Simulation summary

| compound | space group | case | functional | remark | result |
|---|---|---|---|---|---|
| Cd5S2Se2Te | Cm | (010) surface, 8.6 Å film | PET-OMAD-S (machine-learned potential) | - | surface energy 0.32 J/m2 |
| Al₃In₅N₈ | Pm | O replacing N (O_N) (site 1 of 6), substituted fraction x = 1/16 | r2SCAN+D3(BJ) | - | substitution energy -2.01 eV |
| GeNbSi₃W | P4mm | - | r2SCAN+rVV10 | - | density of states within about 0.4 eV of the Fermi level 0.233 states/eV per atom |
| Fe2Ir | C2/m | (100) surface, 4.2 Å film | BEEF-vdW | - | net magnetic moment 2.30 μB/atom |
| Mg2Mo3O8 | P63mc | In substituting for Mo, 1 in 6 | DFT (PBEsol) | - | density of states within about 0.4 eV of the Fermi level 0.168 states/eV per atom |
| Ba2Au3InGa4 | P-4m2 | - | DFT (r2SCAN) | - | lattice constant a 4.625 Å; lattice constant c 10.92 Å |
| Br₆Cs₂Mn | Fm3̄m | - | hybrid DFT (HSE06) | - | volume 36.2 Å³/atom |
| Au₃Yb | Pmmn | - | MS-PBEl | doubtful: it includes the strain energy of another functional's geometry | formation energy -0.72 eV/atom |
| NbRh | Pmma | (001) face, 9.6 Å thick film | hybrid DFT (HSE06) | - | work function 4.43 eV |
| HfScTe₄ | P2/m | 2D sheet, 2L | rMS-RPBEl | - | density of states within about 0.2 eV of the Fermi level 0.395 states/eV per atom |
| Al₂TaZn | P4/mmm | neutral vacancy on the Ta sublattice (V_Ta), 32-atom supercell, elemental reference states | r2SCAN+SOC | - | formation energy -0.19 eV |
| CoAsTe | P213 | (001) surface, 11.8 Å film | DFT-LDA | - | electron affinity 4.73 eV |